Calculated properties

DFT (r2SCAN) run on Fe4GaAl5 (space group Pmmm) finished: minimum anti-site pair energy = 0.24 eV
DFT (r2SCAN) run on tetragonal La2GeSe (space group I4_1/amd) finished: E_form = -1.70 eV atom⁻¹
DFT (r2SCAN) run on orthorhombic molybdenum monoboride (MoB) (space group Pnma) finished: G-modulus = 151 GPa, Young's modulus = 392 GPa; vs measured: MoB (α, I41/amd): Young's modulus 345 GPa (298 K)
the study of adsorption in HSE06+D4 (starting from r²SCAN+rVV10's structures) run on monoclinic Ca3GeI2 (space group C2/m), (010) surface plane finished: CO adsorption energy (HSE06+D4) = -1.98 eV
DFT (r2SCAN) run on rhombohedral WTeO6 (space group R-3), (0001) surface plane (remark: may be polar) finished: specific surface energy = 1.36 J m⁻²
r²SCAN+rVV10 run on Ca3Mg5F16 (space group P2/c), (010) surface finished: specific surface energy = 0.88 J m⁻²
DFT (LDA) run on hexagonal AuScHf2N2 (space group P6_3/mmc), (10-11) surface plane finished: specific surface energy = 2.01 J m⁻²
DFT (r2SCAN) run on baddeleyite-type TiO2 (space group P21/c) finished: density = 4.57 g/cm³, formation energy with respect to competing phases = 41 meV/atom, cohesion energy = 6.74 eV atom⁻¹; vs measured: density 4.72 g/cm³ (akaogiite); TiO2 (phase not stated): cohesive energy 1913 kJ/mol (standard enthalpy of atomisation at 298 K)
DFT-PBEsol run on tetragonal Ba2Sc8Ir5Pd3 (space group I4/mmm) finished: magnetic moment per atom = 0.00 μ_B/atom
hybrid DFT (HSE06) run on TlBi7In3IrTa4O28 (space group P1) finished: computed direct band gap = 1.53 eV, computed E_g^SOC = 1.23 eV, density = 9.04 g/cm³, formation energy with respect to competing phases = 33 meV/atom
DFT (r2SCAN) run on monoclinic CaSc2Hf2N5 (space group C2/m) finished: volume = 12.0 Å³/atom
DFT (r2SCAN) run on orthorhombic Zr4BN (space group Imma) finished: magnetic moment per atom = 0.00 μ_B/atom